First-principles data

Q: What does r2SCAN give for a (20-21) slab of W2Ti3B4C3 in P-6m2, No. 187?
A: The surface formation energy is 3.52 J/m².

Q: What does r2SCAN give for a (210) slab of WSrBa2O6 in Fm-3m, No. 225?
A: The surface formation energy is 0.96 J/m².

Task: estimate the r2SCAN result for a (11-20) slab of Ni5Sc in P6/mmm, No. 191.
Answer: surface formation energy 2.18 J/m²

Task: estimate the r2SCAN result for the (001) surface of SrCaScRuO6 in P21.
Answer: surface formation energy 1.34 J/m²

Q: What does r2SCAN give for the (0001) surface of TiNb3Be2B6 in P6/mmm?
A: The surface formation energy is 3.72 J/m².

Q: What does r2SCAN give for a (101) slab of CuTiSi in Pnma, No. 62?
A: The surface formation energy is 2.14 J/m².

Task: estimate the r2SCAN result for the (102) surface of TaMn2Fe6 in I41/amd.
Answer: surface formation energy 2.55 J/m²

Q: What does r2SCAN+rVV10 give for a (101) slab of Tl2Pm3Ca3ON in P4mm, No. 99?
A: The surface formation energy is 1.26 J/m².

Q: What does r2SCAN give for the (001) surface of CuV8O20 in Pmm2 (remark: perhaps lowered by a distortion)?
A: The surface formation energy is 0.24 J/m².

Q: What does r2SCAN give for a (010) slab of Ti6Ge5 in Ibam, No. 72?
A: The surface formation energy is 1.59 J/m².

Task: estimate the r2SCAN result for the (0001) surface of SrSc12S19 in P63/mmc (remark: may be polar).
Answer: surface formation energy 0.61 J/m²

Q: What does r2SCAN give for a (112) slab of GaFeMn2 in Imm2, No. 44?
A: The surface formation energy is 1.72 J/m².

Task: estimate the r2SCAN result for a (010) slab of AlCo3Mn2 in Cmmm, No. 65.
Answer: surface formation energy 2.12 J/m²

Task: estimate the r2SCAN+rVV10 result for the (112) surface of CuAu-ordered InGaSb2 in P-4m2.
Answer: surface formation energy 0.59 J/m²

Q: What does r2SCAN+rVV10 give for the (100) surface of Mg3In4Te9 in C2?
A: The surface formation energy is 0.49 J/m².

Q: What does r2SCAN give for a (0001) slab of Fe9Si in R-3m, No. 166?
A: The surface formation energy is 2.40 J/m².

Q: What does r2SCAN+rVV10 give for a (20-1) slab of In4BeZn2Te9 in C2, No. 5?
A: The surface formation energy is 0.46 J/m².

Task: estimate the r2SCAN result for a (112) slab of Cs2SbBrCl5 in I4_1/amd, No. 141.
Answer: surface formation energy 0.08 J/m²

Q: What does PBEsol give for a (10-11) slab of Al2Ru3MnZr6O2 in R-3m, No. 166?
A: The surface formation energy is 2.11 J/m².

Q: What does r2SCAN give for a (100) slab of ZnCo7 in Fm-3m, No. 225?
A: The surface formation energy is 2.22 J/m².

Q: What does r2SCAN give for the (001) surface of Sr2Th4H13 in Pmm2?
A: The surface formation energy is 0.63 J/m².

Task: estimate the r2SCAN result for a (230) slab of Al2BeGeN4 in Pc, No. 7 (remark: may be polar).
Answer: surface formation energy 2.25 J/m²

Q: What does r2SCAN give for a (101) slab of PdMn4 in I4/m, No. 87?
A: The surface formation energy is 1.79 J/m².

Task: estimate the r2SCAN result for the (10-2) surface of Rb3AsTeSeS2 in P21/c.
Answer: surface formation energy 0.19 J/m²